Simulation summary

r2SCAN+rVV10 gives tricarbonyl(trimethylenemethane)ruthenium adsorbed on a full inhibitor layer of benzenethiol (bound by PhSH → C6H5S* + ½ H2; 2.8 per nm²), less one molecule per cell, on clean (100) surface of TiN (1.78 nm² of surface per supercell) (remark: its electronic state is in doubt) a shortest oxygen–titanium distance, from the molecule to the surface of 2.33 Å, a height of the precursor's Ru relative to the undisturbed layer's topmost non-H atom of 1.9 Å and a net QTAIM (Bader) charge of the adsorbed species of -0.05 e.

r2SCAN+rVV10 predicts that MoO2Cl2 adsorbed on a full inhibitor layer of ethanol (bound by EtOH + OH* → C2H5O* + H2O; 4.1 per nm²), less one molecule per cell, on amorphous TiO₂ with 4.1 OH/nm² (1.46 nm² of surface per supercell) (remark: one patch of a glass that a learned potential made) has a shortest oxygen–titanium distance, from the molecule to the surface of 2.18 Å, a d(Mo_mol···O_inh), shortest of 2.01 Å, a height of the precursor's Mo relative to the undisturbed layer's topmost non-H atom of -0.6 Å and a net QTAIM (Bader) charge of the adsorbed species of -0.24 e.